Computed values

Crystal & Functional & Remark & log10 of the high-pressure-limit rate constant in s⁻¹ at 200 °C & log10 of the high-pressure-limit rate constant in s⁻¹ at 300 °C & log10 of the high-pressure-limit rate constant in s⁻¹ at 400 °C \\
\hline
gas-phase reaction Pb(OiPr)2 → Pb(OH)(OiPr) + propene & transition-state theory on CCSD(T)//PBE0-D3(BJ) & not checked against measurements & -15.0 & -10.0 & -6.5 \\
gas-phase reaction InH2Me → InH + CH4 & transition-state theory on PBE0-D3(BJ) & not checked against measurements & -11.6 & -7.2 & -4.1 \\
gas-phase reaction Ti(NMe2)(OMe)3 → TiH(OMe)3 + MeN=CH2 & transition-state theory on CCSD(T)//PBE0-D3(BJ) & not checked against measurements & -8.5 & -4.7 & -2.0 \\
gas-phase reaction GaCl2(NiPr2) → GaCl2(NHiPr) + propene & transition-state theory on r2SCAN-D4//PBE0-D3(BJ) & not checked against measurements & -16.2 & -11.0 & -7.3 \\